compound & symmetry & system & functional & remark & formation energy [eV per atom] \\
\hline
Ca$_4$Cl$_5$F$_3$ & #215 & - & DFT-LDA & doubtful: it includes the strain energy of another functional's geometry & -3.1 \\
In$_2$AlNAs$_2$ & #8 & - & PET-OMAD-S (machine-learned potential) & - & -0.2 \\
MgCd$_2$S$_2$Se & #156 & - & SevenNet-0 (machine-learned potential) & - & -0.9 \\
W2GeSi3 & I41md & - & GGA-PBEsol & doubtful: it includes the strain energy of another functional's geometry & -0.3 \\
SrHgOTe & #63 & - & GGA-PBE & - & -1.1 \\
SnBi$_2$Te$_4$ & - & isolated sheet & DFT-LDA & - & -0.2 \\
BaPbHf$_2$O$_6$ & #123 & - & r²SCAN & - & -3.3 \\
2H delafossite CuInO$_2$ & - & - & GGA-PBE & - & -1.1 \\